compound  symmetry  functional  formation energy [eV per atom]
GeTeS  P21/c  r²SCAN+rVV10  -0.21
Pr2NI  P63/mmc  r²SCAN  -1.41
Pb4BiFeTi4O15  Cmm2  r²SCAN+U  -2.34
TaNbO4  C2/m  r²SCAN  -2.82